When the reaction CH₃C(C)C(C)CH₂* + O* → CH₂C(C)C(C)CH₂* + OH* on the Ru(101̄5) surface is calculated with harmonic transition-state theory on RPBE//rev-vdW-DF2, the log10 of the forward rate coefficient in s⁻¹ per surface site at 200 °C, for unit coverages of the reactants is -5.2, the log10 of the forward rate coefficient in s⁻¹ per surface site at 300 °C, for unit coverages of the reactants is -2.1, the log10 of the forward rate coefficient in s⁻¹ per surface site at 400 °C, for unit coverages of the reactants is 0.1 and the log10 k_b (s⁻¹ per site, unit coverages) at 300 °C is 1.4.
When the dissociation of adsorbed PH into adsorbed H and P on Co(0001) is calculated with harmonic transition-state theory on optB88-vdW//rev-vdW-DF2 (remark: the same calculation in rev-vdW-DF2 missed its lab check on barriers; the path may rise further; only an estimate, as no saddle converged), the log10(k_f/s⁻¹) at 200 °C is 11.6, the log10(k_f/s⁻¹) at 300 °C is 11.9, the log10(k_f/s⁻¹) at 400 °C is 12.1 and the log10 k_b (s⁻¹ per site, unit coverages) at 300 °C is 7.2.
When the reaction MoCl4* + Al* → MoCl3* + AlCl* on Mo(110) is calculated with harmonic transition-state theory on r2SCAN+rVV10//rev-vdW-DF2 (remark: the same calculation in rev-vdW-DF2 missed its lab check on barriers; the saddle is only one stage's, and another may be higher; DFT didn't follow the whole path), the log10 of the forward rate coefficient in s⁻¹ per surface site at 200 °C, for unit coverages of the reactants is 5.9, the log10 of the forward rate coefficient in s⁻¹ per surface site at 300 °C, for unit coverages of the reactants is 7.1, the log10 of the forward rate coefficient in s⁻¹ per surface site at 400 °C, for unit coverages of the reactants is 8.0 and the log10 k_b (s⁻¹ per site, unit coverages) at 300 °C is 11.6.
We ran harmonic transition-state theory on rev-vdW-DF2 on the reaction Al(N(CH3)2)2(iPr-amd)* → Al(N(CH3)2)2* + iPr-amd* on Al/Co-terminated CoAl(110) (iPr-amd: N,N'-diisopropylacetamidinate) (remark: this method missed its lab check on barriers) and found that its log10(k_f/s⁻¹) at 200 °C is 11.0, its log10(k_f/s⁻¹) at 300 °C is 11.2, its log10(k_f/s⁻¹) at 400 °C is 11.3, its log10 k_b (s⁻¹ per site, unit coverages) at 300 °C is 6.5 and its common logarithm of the reaction probability per molecule striking the surface from the gas at 300 °C is 0.0.
We ran harmonic transition-state theory on r2SCAN+rVV10//rev-vdW-DF2 on CCCC(ads) → 2 C2(ads) on Al₃Sc(111) with Al/Sc termination (remark: the same calculation in rev-vdW-DF2 missed its lab check on barriers) and found that its log10(k_f/s⁻¹) at 200 °C is 6.0, its log10(k_f/s⁻¹) at 300 °C is 7.2 and its log10(k_f/s⁻¹) at 400 °C is 8.1.
We ran harmonic transition-state theory on rev-vdW-DF2 on F–P bond cleavage in PF* to form F* and P* on Ni-terminated δ-Ni₂Si(100) (axis convention b < a < c) (remark: this method missed its lab check on barriers) and found that its log10(k_f/s⁻¹) at 200 °C is 6.1, its log10(k_f/s⁻¹) at 300 °C is 7.2 and its log10(k_f/s⁻¹) at 400 °C is 8.0.
When the reaction SiH2Br2* → SiHBr2* + H* on Si-terminated Mo3Si(110) is calculated with harmonic transition-state theory on optB88-vdW//rev-vdW-DF2 (remark: the same calculation in rev-vdW-DF2 missed its lab check on barriers; it probably has a faster way to split), the log10(k_f/s⁻¹) at 200 °C is 12.2, the log10(k_f/s⁻¹) at 300 °C is 12.4, the log10(k_f/s⁻¹) at 400 °C is 12.6, the log10 k_b (s⁻¹ per site, unit coverages) at 300 °C is 12.6 and the common logarithm of the reaction probability per molecule striking the surface from the gas at 300 °C is 0.0.
When C₂H₂(ads) → 2 CH(ads) on Rh(111) with 11.9 preadsorbed O atoms per nm² (1.01 nm² of surface per periodic cell) is calculated with harmonic transition-state theory on r2SCAN+rVV10//rev-vdW-DF2 (remark: the same calculation in rev-vdW-DF2 missed its lab check on clean surfaces' barriers; the layer rearranges into a higher form than its reference, and a lower one may exist; the slab's lower magnetic state isn't used), the log10(k_f/s⁻¹) at 200 °C is -1.8, the log10(k_f/s⁻¹) at 300 °C is 0.9, the log10(k_f/s⁻¹) at 400 °C is 2.7 and the log10 k_b (s⁻¹ per site, unit coverages) at 300 °C is 2.0.
When the surface dissociation step CH₃CCHC(CH₂)O* + * → CH₃CCHCCH₂* + O* on Co/Si-terminated CoSi(100) is calculated with harmonic transition-state theory on rev-vdW-DF2 (remark: this method missed its lab check on barriers), the log10(k_f/s⁻¹) at 200 °C is 3.6, the log10(k_f/s⁻¹) at 300 °C is 5.2, the log10(k_f/s⁻¹) at 400 °C is 6.3 and the log10 k_b (s⁻¹ per site, unit coverages) at 300 °C is 1.0.
When the reaction Ti(N(CH3)2)2Cl* + Al(CH3)3Cl* → Ti(N(CH3)2)2(CH3)Cl* + Al(CH3)2Cl* on Al-terminated γ-TiAl(110) is calculated with harmonic transition-state theory on optB88-vdW//rev-vdW-DF2 (remark: the same calculation in rev-vdW-DF2 missed its lab check on barriers; a lower minimum lies just before the saddle; only an estimate, as no saddle converged), the log10 of the forward rate coefficient in s⁻¹ per surface site at 200 °C, for unit coverages of the reactants is -3.6, the log10 of the forward rate coefficient in s⁻¹ per surface site at 300 °C, for unit coverages of the reactants is -0.8 and the log10 of the forward rate coefficient in s⁻¹ per surface site at 400 °C, for unit coverages of the reactants is 1.1.
We ran harmonic transition-state theory on RPBE//rev-vdW-DF2 on the surface reaction NH₃_ads + I_ads → NH₂_ads + HI_ads on Al-terminated θ-CuAl₂(001) (remark: the barrier may be too low, as DFT didn't follow the whole path; a lower minimum lies just before the saddle) and found that its log10 of the forward rate coefficient in s⁻¹ per surface site at 200 °C, for unit coverages of the reactants is -2.2, its log10 of the forward rate coefficient in s⁻¹ per surface site at 300 °C, for unit coverages of the reactants is 0.7 and its log10 of the forward rate coefficient in s⁻¹ per surface site at 400 °C, for unit coverages of the reactants is 2.8.
We ran harmonic transition-state theory on r2SCAN+rVV10//rev-vdW-DF2 on the reaction SiCl2I2* → SiCl2I* + I* on Si-terminated hexagonal MoSi2(10-11) (remark: the same calculation in rev-vdW-DF2 missed its lab check on barriers; the surface itself rearranges) and found that its log10(k_f/s⁻¹) at 200 °C is 7.4, its log10(k_f/s⁻¹) at 300 °C is 8.3, its log10(k_f/s⁻¹) at 400 °C is 8.9, its log10 k_b (s⁻¹ per site, unit coverages) at 300 °C is -5.3 and its common logarithm of the reaction probability per molecule striking the surface from the gas at 300 °C is -3.7.